Computed values

Within r²SCAN+U, MgSc2V2O8 (C2) is found to have a bulk elastic modulus of 116 GPa.